We ran PET-OMAD-S (machine-learned potential) on SnSi5 in P3m1 and found that its heat of formation is 0.10 eV/atom.

When the (11-20) ordered GeS0.5Te0.5 surface in R3m (d_slab = 8.0 Å) is calculated with LDA, the ionisation energy is 4.97 eV.